First-principles data

Crystal	Space group	Theory	Result
triclinic C₁₅H₁₆O₅	No. 2	r2SCAN+rVV10	minimum C–H interatomic distance 1.08 Å; minimum C–O interatomic distance 1.21 Å; minimum C–C interatomic distance 1.34 Å
tetragonal Ti₃FePd₁₂	No. 123	r²SCAN	minimum Ti–Pd interatomic distance 2.69 Å; minimum Pd–Pd interatomic distance 2.74 Å; minimum Fe–Pd interatomic distance 2.75 Å
trigonal Li₂CoZnH₆	No. 164	r²SCAN	minimum Co–H interatomic distance 1.57 Å; minimum Zn–H interatomic distance 1.89 Å; minimum Li–H interatomic distance 2.01 Å
CoNi2Ir3	C2/m	r²SCAN	minimum Co–Ir interatomic distance 2.59 Å; minimum Ni–Ir interatomic distance 2.59 Å
TaCoRuCu	Pmmm	r²SCAN	minimum Co–Cu interatomic distance 2.62 Å; minimum Ta–Ru interatomic distance 2.62 Å
monoclinic Au₆Sn₂Sb	No. 12	r²SCAN	minimum Au–Au interatomic distance 2.80 Å; minimum Au–Sn interatomic distance 2.80 Å; minimum Au–Sb interatomic distance 2.84 Å
Ag2MnPdCl6	R3	r2SCAN+U	minimum Mn–Cl interatomic distance 2.51 Å; minimum Pd–Cl interatomic distance 2.53 Å; minimum Ag–Cl interatomic distance 2.60 Å
PbUZrO6	P-31c	r²SCAN	minimum U–O interatomic distance 2.09 Å; minimum Zr–O interatomic distance 2.11 Å; minimum Pb–O interatomic distance 2.59 Å